DFT results

At the rev-vdW-DF2 level, WF4 adsorbed on the Si-terminated (112) surface of tetragonal WSi2 (remark: some starts fell apart, so it may be short-lived) shows a minimum adsorbate–surface W–Si distance of 2.52 Å, a minimum adsorbate–surface F–Si distance of 1.76 Å and a max. W-F bond length (adsorbate) of 2.26 Å.